DFT results

amorphous HfF4 (a-HfF4), ligand transfer F* + HI → I* + HF, which hands I to a top Hf atom (originally bonded to 6 F), 1.39 nm² cell | r2SCAN+rVV10 (remark: one site of one small amorphous model) | r(I-Hf) at the TS, bond formed: 3.01 Å | r(H-F) at the TS, bond formed: 1.40 Å | hydrogen-iodine distance in the transition-state geometry, for the bond that breaks: 1.74 Å | fluorine-hafnium distance in the transition-state geometry, for the bond that breaks: 2.01 Å | lower bound on the imaginary-mode wavenumber of the transition state: 419 cm-1